Compound, Case, Functional, Remark, Shortest Al–Al bond [angstrom], max. Al-Al bond distance [angstrom], Distance from Al to the bonded Al atom of the adsorbate [angstrom]
bare Al(111), "surface Al atom (bonded to 9 Al, and to Al of the adsorbate; level with the adsorbate-free surface's top heavy atom; one of 2 alike) beside the adsorbed product of the step AlMe2(OiPr) → AlMe(OiPr)* + Me*, coverage 0.91 per nm²", r2SCAN+rVV10, the product may have lower forms, 2.76, 2.97, 2.64